CHC-covered Si-terminated tetragonal MoSi2(112), slab cell with a surface area of 1.24 nm² / RPBE//rev-vdW-DF2 (remark: not checked against measurements; the surface itself rearranges; at best metastable in rev-vdW-DF2; a forced packing, past saturation) / average formation energy per adsorbed species at 12.9 per square nanometre, relative to CH4 and H2 in the gas phase 4.50 eV
an adlayer of SiF on Ir(211), 1.09 nm² cell / RPBE//rev-vdW-DF2 / adsorbate formation energy, averaged over all adsorbates at 11.0/nm², with respect to HF(g), SiH4(g) and H2(g) -2.35 eV
atomic H adlayer on Ru(10-15), slab cell with a surface area of 1.35 nm² / rev-vdW-DF2 / E_f per adsorbate at 17.7 nm⁻² (average, referenced to H2(g)) -0.50 eV / E_f per adsorbate at 20.7 nm⁻² (average, referenced to H2(g)) -0.44 eV / E_f per adsorbate at 23.6 nm⁻² (average, referenced to H2(g)) -0.39 eV
SiF(ads) layer on NiSi(010) (Ni/Si-term., b < a < c), slab cell with a surface area of 1.16 nm² / optB88-vdW//rev-vdW-DF2 (remark: not checked against measurements; lies above a mixture of thinner and denser layers in rev-vdW-DF2) / adsorbate formation energy, averaged over all adsorbates at 3.5/nm², with respect to HF(g), SiH4(g) and H2(g) -2.06 eV
adsorbed CN on the Ni-terminated (100) surface of δ-Ni2Si (axis setting b < a < c), slab cell with a surface area of 1.05 nm² / RPBE//rev-vdW-DF2 (remark: not checked against measurements) / adsorbate formation energy, averaged over all adsorbates at 6.7/nm², with respect to CH4(g), NH3(g) and H2(g) 3.11 eV / adsorbate formation energy, averaged over all adsorbates at 7.6/nm², with respect to CH4(g), NH3(g) and H2(g) 3.17 eV
overlayer of H atoms on C49-TiSi2(021) (Si termination, a < c < b), slab cell with a surface area of 1.36 nm² / rev-vdW-DF2 (remark: not checked against measurements) / E_f per adsorbate at 18.4 nm⁻² (average, referenced to H2(g)) -0.16 eV
N overlayer of adatoms on Si-terminated TaSi2(10-12), slab cell with a surface area of 1.53 nm² / rev-vdW-DF2 (remark: not checked against measurements) / E_f per adsorbate at 0.7 nm⁻² (average, referenced to N2(g)) -1.39 eV / E_f per adsorbate at 2.0 nm⁻² (average, referenced to N2(g)) -1.34 eV
an adlayer of atomic O on Al-terminated Al3Ti(110), 1.4 nm² cell / RPBE//rev-vdW-DF2 (remark: not checked against measurements) / E_f per adsorbate at 0.7 nm⁻² (average, referenced to O2(g)) -3.74 eV
an adlayer of Cp on Mo(111), 1.55 nm² cell / optB88-vdW//rev-vdW-DF2 (remark: not checked against measurements) / average formation energy per adsorbed species at 5.2 per square nanometre, relative to CH4 and H2 in the gas phase 4.89 eV
an adlayer of atomic N on Al/Co-terminated CoAl(110), 0.91 nm² cell / RPBE//rev-vdW-DF2 (remark: not checked against measurements) / E_f per adsorbate at 1.1 nm⁻² (average, referenced to N2(g)) -0.19 eV
CHC adlayer on the Hf/N-terminated HfN(100) surface, slab cell with a surface area of 1.03 nm² / rev-vdW-DF2 (remark: not checked against measurements; the surface itself rearranges; the program warned about an electronic state) / average formation energy per adsorbed species at 8.8 per square nanometre, relative to CH4 and H2 in the gas phase 3.48 eV / average formation energy per adsorbed species at 9.7 per square nanometre, relative to CH4 and H2 in the gas phase 3.64 eV / average formation energy per adsorbed species at 10.7 per square nanometre, relative to CH4 and H2 in the gas phase 3.79 eV
SiH-covered Si-terminated tetragonal WSi2(112), slab cell with a surface area of 1.24 nm² / optB88-vdW//rev-vdW-DF2 (remark: not checked against measurements) / average formation energy per adsorbed species at 0.8 per square nanometre, relative to SiH4 and H2 in the gas phase -0.22 eV / average formation energy per adsorbed species at 9.6 per square nanometre, relative to SiH4 and H2 in the gas phase -0.21 eV
an adlayer of atomic N on Si-terminated MnP-type RhSi(011) (axes b < a < c), 1.58 nm² cell / rev-vdW-DF2 (remark: not checked against measurements; the surface itself rearranges; lies above a mixture of thinner and denser layers in rev-vdW-DF2) / E_f per adsorbate at 2.5 nm⁻² (average, referenced to N2(g)) 0.59 eV / E_f per adsorbate at 5.1 nm⁻² (average, referenced to N2(g)) 0.56 eV
adlayer of CoCp on Co/Si-terminated CoSi(100), slab cell with a surface area of 1.56 nm² / rev-vdW-DF2 (remark: not checked against measurements) / average formation energy per adsorbed species at 0.6 per square nanometre, referred to solid cobalt and the gases CH4 and H2 4.27 eV / average formation energy per adsorbed species at 1.9 per square nanometre, referred to solid cobalt and the gases CH4 and H2 4.29 eV / average formation energy per adsorbed species at 2.6 per square nanometre, referred to solid cobalt and the gases CH4 and H2 4.30 eV / average formation energy per adsorbed species at 3.2 per square nanometre, referred to solid cobalt and the gases CH4 and H2 4.69 eV / average formation energy per adsorbed species at 3.8 per square nanometre, referred to solid cobalt and the gases CH4 and H2 4.95 eV
atomic F adlayer on Si/Ti-terminated Ti5Si3(0001), slab cell with a surface area of 1.44 nm² / r2SCAN+rVV10//rev-vdW-DF2 (remark: not checked against measurements; the surface itself rearranges; lies above a mixture of thinner and denser layers in rev-vdW-DF2; run without spin, with rev-vdW-DF2's change with spin added; the program warned about an electronic state) / E_f per adsorbate at 12.5 nm⁻² (average, referenced to F2(g)) -4.24 eV
adlayer of NiCp on Ni(111), slab cell with a surface area of 1.32 nm² / RPBE//rev-vdW-DF2 (remark: not checked against measurements; lies above a mixture of thinner and denser layers in rev-vdW-DF2) / average formation energy per adsorbed species at 2.3 per square nanometre, referred to solid nickel and the gases CH4 and H2 6.93 eV